DFT results

Task: estimate the r²SCAN result for Y₂ScAl [No. 99].
Answer: plasma frequency 2.16 eV, rms Fermi velocity 2.56 ×10⁵ m/s, resistivity times mean free path 28.8 ×10⁻¹⁶ Ω m², lowest plasma frequency 1.84 eV, highest plasma frequency 2.31 eV and resistivity times mean free path along best axis 26.0 ×10⁻¹⁶ Ω m²

Task: estimate the r2SCAN+rVV10 result for Bi₃Te₂Se [No. 164].
Answer: mean Bader basin volume (Bi) 29.7 Å³, mean Bader basin volume (Te) 38.2 Å³ and mean Bader basin volume (Se) 33.7 Å³

Q: What does r2SCAN + SOC give for AuIn₃O₆ [No. 2]?
A: The valence spin splitting is 0.00 meV, the valence spin splitting coefficient α is 0.00 eV Å, the conduction spin splitting is 0.00 meV and the conduction spin splitting coefficient α is 0.00 eV Å.

Q: What does r2SCAN+rVV10 give for In(O2)F4 [C2/m]?
A: The electron mass (at 13° from [101]) is 4.4 m_e, the electron mass (at 22° from a) is 13 m_e and the electron mass (along b) is 14 m_e.